| formula | case | method | remark | log10 of the Mo(110)/SiO2 uptake rate ratio at 150 °C | log10 of the Mo(110)/SiO2 uptake rate ratio at 250 °C | log10 of the Mo(110)/SiO2 uptake rate ratio at 350 °C |
|---|---|---|---|---|---|---|
| bare Mo(110) versus amorphous SiO2 with 4.1 OH per nm² | initial uptake of trimethylgallium after the inhibitor aniline (100 Pa; a full layer wherever it stays), precursor at 10 Pa | transition-state theory on optB88-vdW//r²SCAN+rVV10 (no better than guessing on published processes) | r2SCAN+rVV10 missed its lab check on sticking probabilities; first steps on ideal surfaces, not a film's selectivity; one patch of a glass that a learned potential made; the slab has a lower form; this approach missed its lab check on selectivity | -15.1 | -12.6 | -10.6 |